Computed values

## Ti substituting for Co at the coincidence interface of Si-terminated CoSi2(111) with Ti(0001), substitution on the most open Co site at one solute atom per 0.86 nm², 7:12 surface-cell supercell, twisted 10.9°, Ti strained by -2.2% and -2.2%
DFT (r2SCAN) results
remark: not checked against measurements; an idealized interface, with no sites tried inside the Ti; the partner has distorted; holds only for this coverage, and its sign changes in a wider cell; the host has moments that may be an artifact; the interface was relaxed in a higher electronic state
segregation energy from its most stable form, off the lattice sites beside an empty Co site, in bulk CoSi2 (negative if bound): 0.24 eV